Calculated properties

formula; symmetry; lab value; method; result
Cs3Ag2F9; P-3m1, #164; -; HSE06 hybrid DFT; "max abs(m) in Ag atomic spheres 0.89 Bohr magnetons; max abs(m) in F atomic spheres 0.25 Bohr magnetons"
Y4Mn5ZrO15; P1; -; HSE06 hybrid DFT; max abs(m) in Mn atomic spheres 4.04 Bohr magnetons
C24H24Cl2CuN8O10; P-1, #2; -; HSE06 hybrid DFT; max abs(m) in Cu atomic spheres 0.74 Bohr magnetons
CuSeO4; Pnma, #62; ordered moment = 0.9 μB (for Cu, 7.2 K); HSE06 hybrid DFT; max abs(m) in Cu atomic spheres 0.79 Bohr magnetons
MnSn2(BO3)2; C2/m; -; HSE06 hybrid DFT; max abs(m) in Mn atomic spheres 4.26 Bohr magnetons
CsMnMoCl6; P312, #149; -; HSE06 hybrid DFT; "max abs(m) in Mn atomic spheres 4.51 Bohr magnetons; max abs(m) in Mo atomic spheres 2.13 Bohr magnetons"
GaAlCrF6; C2, #5; -; HSE06 hybrid DFT; max abs(m) in Cr atomic spheres 3.16 Bohr magnetons
ZrV(PO4)2; C2/m, #12; -; HSE06 hybrid DFT; max abs(m) in V atomic spheres 2.23 Bohr magnetons
TlCoTc2O8; C2/m; -; HSE06 hybrid DFT; "max abs(m) in Co atomic spheres 2.53 Bohr magnetons; max abs(m) in Tc atomic spheres 0.20 Bohr magnetons"
CsRb2K2P4; C2/m; -; HSE06 hybrid DFT; max abs(m) in P atomic spheres 0.10 Bohr magnetons
fenaksite (KNaFeSi4O10); -; -; HSE06 hybrid DFT; max abs(m) in Fe atomic spheres 3.40 Bohr magnetons
Sr2CoIrO6; P-1, #2; -; HSE06 hybrid DFT; "max abs(m) in Co atomic spheres 2.66 Bohr magnetons; max abs(m) in Ir atomic spheres 1.23 Bohr magnetons; max abs(m) in O atomic spheres 0.21 Bohr magnetons"
ZrNbO4; I4_1md, #109; -; HSE06 hybrid DFT; max abs(m) in Nb atomic spheres 0.48 Bohr magnetons
Li2CoGaF8; Cmmm, #65; -; HSE06 hybrid DFT; "max abs(m) in Co atomic spheres 3.15 Bohr magnetons; max abs(m) in F atomic spheres 0.16 Bohr magnetons"
RbEuMnO3; Cmcm, #63; -; HSE06 hybrid DFT; "max abs(m) in Eu atomic spheres 5.94 Bohr magnetons; max abs(m) in Mn atomic spheres 3.79 Bohr magnetons"
Rb3Cu2HgF9; P-3m1; -; HSE06 hybrid DFT; max abs(m) in Cu atomic spheres 0.85 Bohr magnetons